Calculated properties

BaAg$_2$NpBr$_8$ (#2) was studied in r2SCAN+rVV10, where its electron density-of-states effective mass equals 9.4 m0, its effective density of states in the conduction band at 300 K equals 7.3e+20 cm^-3, its energy separation to the next conduction band of the same spin equals 0.02 eV, its energy separation to the opposite-spin conduction band minimum equals 0.64 eV, its hole effective mass m$_h$* equals 4.0 m0 and its valence-band density-of-states effective mass equals 6.1 m0. KBaVS$_4$ (#11) was studied in r2SCAN+rVV10, where its E$_f$ equals -1.62 eV/atom. CsKCoI$_4$ (#11) was studied in r2SCAN+U+rVV10, where its magnitude of the Co spin magnetic moment with spin-orbit coupling equals 2.57 μB. ordered NaSn$_{0.5}$Ge$_{0.5}$Cl$_3$ (#146) was studied in DFT-HSE06, where its theoretical minimum direct band gap equals 4.44 eV, its theoretical E$_g$ (with SOC) equals 4.29 eV and its theoretical direct band gap with SOC equals 4.29 eV. Within r2SCAN+rVV10, PbTe$_3$ (#139) is found to have a DOS at the Fermi level (SOC included) of 0.43 per eV per atom. Within DFT-r2SCAN, Cr$_5$Rh$_6$Ga (#71) is found to have a shortest Rh–Ga bond length of 2.57 Å and a shortest Cr–Rh bond length of 2.59 Å. Within r2SCAN+rVV10, Sr$_3$Au$_4$Bi$_4$ (#71) is found to have a 5d-projected electron count per Au site in the occupied bands of 9.8, a centre of gravity of the occupied Au 5d states with respect to the Fermi energy of -4.62 eV, a 6s-projected electron count per Bi site in the occupied bands of 1.9, a centre of gravity of the occupied Bi 6s states with respect to the Fermi energy of -11.01 eV, a 6p-projected electron count per Bi site in the occupied bands of 3.9 and a centre of gravity of the occupied Bi 6p states with respect to the Fermi energy of -2.84 eV. AgAu$_5$Al$_4$ (#71) was studied in DFT-r2SCAN, where its reflectivity (450 nm) equals 68 %, its reflectivity (550 nm) equals 69 %, its reflectivity (633 nm) equals 67 % and its reflectivity (650 nm) equals 67 %.